First-principles data

Calculations on Pt3Ti2Zr3 in P63/mcm, hexagonal with r²SCAN yield a field gradient Vzz (Pt) of -11.9 ×10²¹ V/m² and a field gradient's asymmetry (Pt) of 0.55. Calculations on Sc6RuCu in I4/mmm with r²SCAN yield a Curie Weiss temperature of 278 K.